When SnGeTe2 [Cm] (-1% biaxial strain in the (100) plane) is calculated with GGA-PBEsol, the calculated min. direct gap is 0.210 eV. We ran GGA-PBE on ordered Ba0.5Ca0.5TiO3 [P4/mmm, No. 123] (under uniaxial strain of -2% in the [001] direction) and found that its calculated min. direct gap is 1.942 eV.